HSE gives the complex formed by a N vacancy defect and Al-site Zn in wurtzite aluminum nitride in P6₃mc, No. 186 (net magnetization 0 μB (q = 0), 1 μB (q = -1)) (remark: such energies were too low in their lab check) a vertical defect-to-conduction-band transition energy, initial charge -1 of 1.60 eV and a classical (Franck-Condon) emission energy for radiative hole capture at charge -1 of 3.99 eV.
HSE gives the complex formed by a P substitutional and a Bi substitutional in diamond-cubic germanium in Fd-3m, No. 227 (net magnetization 0 μB (q = +2), 1 μB (q = +1)) (remark: one charge is never the lowest (negative U); the pair isn't bound at some charges; such energies were too low in their lab check) a vertical defect-to-conduction-band transition energy, initial charge +1 of 0.68 eV and a classical (Franck-Condon) emission energy for radiative hole capture at charge +1 of 0.11 eV.
DD-r2SCAN gives a vacancy of Y in cubic Y2O3 in Ia-3 (on the Y site with 6 O neighbours at a mean 2.28 Å, net spin 0 μB at charge -1 and 1 μB at charge -2, in a metastable form at charge -1) (remark: one charge is never the lowest (negative U); a lower electronic state was found; one charge would lose its carrier to a band; the host also self-traps holes; such values missed their lab check) a vertical optical transition energy for hole ionization at q = -1 of 1.09 eV.
HSE predicts that the complex formed by a Ga vacancy defect and a Zn antisite on the Ga site in IGZO in P2/m, No. 10 (ordered cations, spin moment of 2 μB in the 0 charge state and 1 μB in the -1 charge state) (remark: such energies were too low in their lab check) has a vertical defect-to-conduction-band transition energy, initial charge -1 of 2.74 eV and a classical (Franck-Condon) emission energy for radiative hole capture at charge -1 of 0.28 eV.
r²SCAN predicts that Ga-site Sb in zinc-blende gallium(III) arsenide in F-43m, No. 216 (net magnetization 1 μB (q = +1), 0 μB (q = 0)) (remark: such energies were too low in their lab check) has a vertical defect-to-conduction-band transition energy, initial charge 0 of 0.22 eV and a classical (Franck-Condon) emission energy for radiative hole capture at charge 0 of 0.73 eV.